Crystal  Space group  Case  Method  Remark  Result
CoCu  P-6m2  -  r2SCAN meta-GGA  doubtful: it includes the strain energy of another functional's geometry  formation energy 0.11 eV/atom
monoclinic MgCd2SeTe2  No. 8  (010) face, 4.5-Å-thick slab  LAK  -  theoretical smallest direct gap 2.676 eV